{"compound": "MnTeO3", "space_group": "Pnma", "method": "r2SCAN+U", "shortest Te–O distance [Å]": 1.90, "shortest Mn–O distance [Å]": 2.18}
{"compound": "InGaSiF6", "space_group": "P3m1", "method": "r2SCAN", "shortest Si–F distance [Å]": 1.69, "shortest Ga–F distance [Å]": 2.50, "shortest In–F distance [Å]": 2.74}